When Co4NiSi10 (cobalt nickel silicide) (P-1, no. 2) is calculated with GGA-PBE, the near-Fermi-level density of states (DOS, window half-width ≈ 0.4 eV) is 0.292 states/eV per atom.

We ran rSCAN on Br substituting for Se (site 1 of 3) in PdTeSe (P3m1) (1 in 12) and found that its near-Fermi-level density of states (DOS, window half-width ≈ 0.4 eV) is 0.456 states/eV per atom.

We ran r²SCAN on the P_Te defect (3-fold site) in In3Te4 (indium telluride) (R-3m, no. 166) (1/16 substitution) (remark: doubtful: the average over energy may be far from the value at the Fermi level itself, and can even change the other way) and found that its near-Fermi-level density of states (DOS, window half-width ≈ 0.4 eV) is 0.206 states/eV per atom.

When rocksalt tantalum carbide (Fm-3m, no. 225) is calculated with r2SCAN+D3(BJ)-ATM (remark: doubtful), the near-Fermi-level density of states (DOS, window half-width ≈ 0.4 eV) is 0.289 states/eV per atom.

When a two-dimensional (2D) nanosheet of YCI is calculated with GGA-PBEsol, the near-Fermi-level density of states (DOS, window half-width ≈ 0.4 eV) is 0.259 states/eV per atom.

When the Va_S× defect (next to 2 Ta and 1 W) in Ta2WReS8 (tantalum tungsten rhenium sulfide) (Pmm2, no. 25) (24-atom simulation cell) is calculated with rev-vdW-DF2, the near-Fermi-level density of states (DOS, window half-width ≈ 0.4 eV) is 0.188 states/eV per atom.

We ran DFT-LDA on C15 YIr2 (Fd-3m) and found that its near-Fermi-level density of states (DOS, window half-width ≈ 0.4 eV) is 0.764 states/eV per atom.

We ran DFT-LDA on 4Hc-tantalum diselenide (P63mc, no. 186) (remark: doubtful) and found that its near-Fermi-level density of states (DOS, window half-width ≈ 0.4 eV) is 0.647 states/eV per atom.

When the W_Nb defect in NbMoN2 (niobium molybdenum nitride) (P-6m2, no. 187) (1/8 substitution) is calculated with r²SCAN, the near-Fermi-level density of states (DOS, window half-width ≈ 0.4 eV) is 0.422 states/eV per atom.

When FeSi-type AlPt is calculated with GGA-PBE (remark: doubtful), the near-Fermi-level density of states (DOS, window half-width ≈ 0.4 eV) is 0.183 states/eV per atom.

When C substituting for H in BaGa2H2 (P-3m1) (1 in 12) is calculated with DFT-LDA (remark: doubtful), the near-Fermi-level density of states (DOS, window half-width ≈ 0.4 eV) is 0.190 states/eV per atom.

When a neutral Se vacancy (site 2 of 2) in Pt3Se2Te4 (Cm) (27-atom cell) is calculated with r2SCAN+rVV10, the near-Fermi-level density of states (DOS, window half-width ≈ 0.4 eV) is 0.306 states/eV per atom.

We ran GGA-PBEsol on the Va_C× defect (site 2 of 3) in Hf2Zr2C3 (hafnium zirconium carbide) (R3m, no. 160) (28-atom simulation cell) and found that its near-Fermi-level density of states (DOS, window half-width ≈ 0.4 eV) is 0.441 states/eV per atom.

We ran GGA-PBE on the Ge_i× defect in Si4GeC3 (P-43m, no. 215) (32-atom simulation cell) and found that its near-Fermi-level density of states (DOS, window half-width ≈ 0.4 eV) is 0.100 states/eV per atom.

When the N_i× defect in C15 Ir2Sr (24-atom simulation cell) is calculated with GGA-PBEsol, the near-Fermi-level density of states (DOS, window half-width ≈ 0.4 eV) is 0.793 states/eV per atom.

When the B_i× defect in beryllium (Be) (P63/mmc, no. 194) (72-atom simulation cell) is calculated with PBE+rVV10L, the near-Fermi-level density of states (DOS, window half-width ≈ 0.4 eV) is 0.081 states/eV per atom.